Calculated properties

DFT-r2SCAN run on Pt2MoGe2Si (Pmc21) finished: mean Bader charge (Mo) = 0.52 e, mean Bader charge (Pt) = -0.84 e, mean Bader charge (Ge) = 0.26 e, mean Bader charge (Si) = 0.65 e
DFT-r2SCAN run on Hf3Co6Si2 (Im-3m) finished: formation energy = -0.50 eV per atom
DFT-r2SCAN run on platinum tin germanide (Pt2SnGe2) (C2/m) finished: states at the Fermi level = 0.36 per eV per atom
r2SCAN+rVV10 run on indium rhodium telluride (InRh4Te8) (F-43m) (remark: metallic, and in good metals electrons carry most of the heat) finished: bulk over shear modulus = 5.15, longitudinal sound speed = 3.11 km/s, transverse sound speed = 1.22 km/s, mean sound speed = 1.39 km/s, Debye temperature = 136 K, minimum lattice thermal conductivity = 0.34 W/(m K)